r²SCAN+rVV10 predicts that Sc2Te3 [#43] has an elastic constant C11 of 87.0 GPa, an elastic constant C12 of 25.6 GPa, an elastic constant C13 of 18.6 GPa, an elastic constant C22 of 71.6 GPa, an elastic constant C23 of 33.4 GPa and an elastic constant C33 of 36.7 GPa.
r2SCAN meta-GGA gives BaAu4In [#12] an elastic constant C44 of 18.7 GPa, an elastic constant C55 of 16.8 GPa, an elastic constant C66 of 6.0 GPa, an elastic constant C15 of 5.5 GPa, an elastic constant C25 of 1.7 GPa and an elastic constant C35 of 0.1 GPa.
r2SCAN meta-GGA gives Sc2AgZn3 [#25] an elastic constant C44 of 61.4 GPa, an elastic constant C55 of 34.7 GPa and an elastic constant C66 of 41.2 GPa.
r2SCAN meta-GGA gives OsAl [#221] an elastic constant C11 of 387 GPa, an elastic constant C12 of 192 GPa and an elastic constant C44 of 164 GPa.